## Bi2O2ClBr (P4mm, No. 99), lead replacing bismuth (site 2 of 2), substituted fraction x = 1/8
r2SCAN+D3(BJ) results
net magnetic moment of the simulation cell (spin only): 0.999 μ_B
largest on-site spin moment: 0.211 μ_B

## Sr2TiPbO6 (P21/c), N substituting for O (site 2 of 3), 1 in 24
AK13 results
net magnetic moment of the simulation cell (spin only): 1 μ_B
largest on-site spin moment: 0.608 μ_B